| Formula | Symmetry | Functional | States at Fermi level with spin-orbit coupling [per eV per atom] | Cohesive energy with spin-orbit coupling [eV/atom] |
|---|---|---|---|---|
| Ta5B2P | I4/mcm, #140 | r²SCAN | 0.15 | 7.50 |